DFT results

r²SCAN predicts that substitutional Mo on Al sites at the NiAl(110)/O-terminated α-quartz SiO2(0001) coincidence interface (on the most open Al position, 1 solute per 1.74 nm², 15:8 surface-cell ratio, 30° in-plane rotation, SiO2 under 2.9% and 0.8% strain) (remark: not checked against measurements; an idealized interface, with no sites tried inside the SiO2; the partner has distorted) has a segregation energy from a substitutional site in bulk NiAl (negative if bound) of -0.07 eV.
r²SCAN predicts that Ru replacing Al at the coincidence heterointerface of NiAl(110) and the Ta-terminated (0001) face of WC-prototype TaN (on the most open Al position, 1 solute per 1.51 nm², 13:20 surface-cell ratio, 16.1° in-plane rotation, TaN under 1.5% and -0.6% strain) (remark: not checked against measurements; an idealized interface, with no sites tried inside the TaN) has a segregation energy from a substitutional site in bulk NiAl (negative if bound) of -1.27 eV.